{"formula": "CsNa2TaS4", "sg": "I-42m", "xc": "PET-MAD-S 1.6+D3(BJ) (machine-learned potential)", "remark": "without LO-TO splitting", "ω_max(Γ) [cm-1]": 432}
{"formula": "YAlCO", "sg": "R-3m", "xc": "PBEsol", "remark": "without LO-TO splitting", "ω_max(Γ) [cm-1]": 749}